DFT results

With r2SCAN meta-GGA, we obtain for Pd7In5 (C2/m) a colour CIELAB (L*) of 79, a colour CIELAB (a*) of 2, a colour CIELAB (b*) of 10 and a colour CIELAB (C*) of 10. With HSE06 hybrid DFT, we obtain for PbFe3O(PO4)3 (P21/m) a calculated least direct gap of 3.30 eV and a calculated band gap with spin-orbit coupling of 3.13 eV. Calculations on TbEr2YN4 (P2/m) with HSE06 hybrid DFT (remark: 4f levels left out) yield a calculated band gap of 0.9 eV. Calculations on F2 Mn1 O6 S2 (P-3) with HSE06 hybrid DFT yield a sizes of the largest moments within atomic spheres (Mn) of 4.31 μB. With r²SCAN+rVV10, we obtain for Bi1 Ge1 Rb1 Se3 (P21/m) an electrons per atom (filled shells, Rb 4p) of 6.0, a band centre from the valence band top (filled shells, Rb 4p) of -11.20 eV, an electrons per atom (filled shells, Bi 6s) of 2.0, a band centre from the valence band top (filled shells, Bi 6s) of -10.19 eV, an electrons per atom (filled shells, Bi 6p) of 2.2 and an electrons per atom (filled shells, Ge 4s) of 1.7. With r2SCAN meta-GGA, we obtain for perovskite HoGaO3 an elastic constant (C44) of 99.1 GPa, an elastic constant (C55) of 85.3 GPa and an elastic constant (C66) of 134 GPa. Calculations on K2 Mg5 Pb3 (I4/mmm) with r2SCAN meta-GGA yield an electrons per atom (filled shells, K 3p) of 6.0, a band centre from the Fermi level (filled shells, K 3p) of -15.49 eV, an electrons per atom (filled shells, Pb 6s) of 1.8, a band centre from the Fermi level (filled shells, Pb 6s) of -8.77 eV, an electrons per atom (filled shells, Pb 6p) of 4.2 and a band centre from the Fermi level (filled shells, Pb 6p) of -1.99 eV. With r2SCAN meta-GGA, we obtain for C4 Nb6 Pt1 (Cmcm) a reflectance (450 nm) of 48 %, a reflectance (550 nm) of 52 %, a reflectance (633 nm) of 53 % and a reflectance (650 nm) of 54 %. Calculations on Bi1 Ni1 O3 (R3) with r²SCAN+U yield a bulk over shear modulus of 1.92, a longitudinal sound speed of 4.72 km/s, a transverse sound speed of 2.62 km/s, a mean sound speed of 2.92 km/s, a Debye temperature of 384 K and a minimum lattice thermal conductivity of 1.1 W/(m K). Calculations on Ni4 Sn1 Y1 (F-43m) with r2SCAN meta-GGA yield a states at the Fermi level per eV per atom of its element (Y 4d) of 0.33, a states at the Fermi level per eV per atom of its element (Ni 3d) of 0.77, a states at the Fermi level per eV per atom of its element (Sn 5s) of 0.040 and a states at the Fermi level per eV per atom of its element (Sn 5p) of 0.68. Calculations on Ge2 In3 Mg3 Pt1 (P-62m) with r2SCAN meta-GGA yield a nearest neighbours (In–Ge) of 2.72 Å, a nearest neighbours (Pt–In) of 2.77 Å and a nearest neighbours (Mg–Pt) of 2.79 Å. With r²SCAN+rVV10, we obtain for Cu2 Mn1 S1 Sn1 Te3 (Cm) a mean Bader basin volume (Cu) of 16.1 Å³, a mean Bader basin volume (Mn) of 16.3 Å³, a mean Bader basin volume (Sn) of 24.3 Å³, a mean Bader basin volume (Te) of 37.3 Å³ and a mean Bader basin volume (S) of 26.4 Å³. With r2SCAN meta-GGA, we obtain for As1 Cu2 P1 Si2 Zr2 (P4mm) a resistivity times mean free path along worst axis of 60.3 ×10⁻¹⁶ Ω m². Calculations on Pd5 Sb1 Si1 (P4/mmm) with r2SCAN meta-GGA yield a reflectance (450 nm) of 52 %, a reflectance (550 nm) of 52 %, a reflectance (633 nm) of 59 % and a reflectance (650 nm) of 60 %. Calculations on C20H32MnN6O12 (P-1) with r²SCAN+rVV10 yield a site moments (Mn) of 4.22 μB. Calculations on Te6 Ti1 V2 (P-1) with r²SCAN+rVV10 yield a site moments (Ti) of 0.05 μB.